Task: estimate the r2SCAN result for Ba2MgPd4Sn3 [P-4m2].
Answer: permittivity at 633 nm (ε1) -5.3 and permittivity at 633 nm (ε2) 11

Task: estimate the r2SCAN result for tetragonal Zr₄IrBi₂ intermetallic [I4/mcm, tetragonal].
Answer: states at Fermi level with spin-orbit coupling 0.46 per eV per atom

Q: What does r2SCAN+U give for triclinic KFe₂O₆ [P1̄, triclinic]?
A: The magnetic moment is 0.00 μB per atom.

Task: estimate the r2SCAN result for rhombohedral potassium protactinium nitride KPaN₂ [R3̄m, rhombohedral].
Answer: hole mass (in the ab plane) 0.85 m_e and hole mass (along c) 3.5 m_e

Task: estimate the r2SCAN+rVV10 result for K2Pu2HfTe6 [C2/m].
Answer: electrons per atom (filled shells, K 3p) 6.0, band centre from the valence band top (filled shells, K 3p) -14.27 eV, electrons per atom (filled shells, Pu 6d) 2.1, electrons per atom (filled shells, Pu 5f) 5.3, band centre from the valence band top (filled shells, Pu 5f) -0.82 eV and electrons per atom (filled shells, Hf 5d) 2.6

Q: What does r2SCAN give for tetragonal Rh₅Pt₄ intermetallic [I4/mmm, tetragonal]?
A: The mean interband ε2 from 800 to 2500 nm is 70.

Task: estimate the r2SCAN+rVV10 shifted to the HSE06 gap result for monoclinic CaN₂H₆Br₂ [C2/m, monoclinic].
Answer: refractive index at 589 nm (at 48° from a) 1.60, refractive index at 589 nm (along b) 1.65 and refractive index at 589 nm (at 41° from c) 1.67

Task: estimate the r2SCAN+U result for rhombohedral CeScB₂O₆ [R3̄, rhombohedral].
Answer: magnetic moment 0.10 μB per atom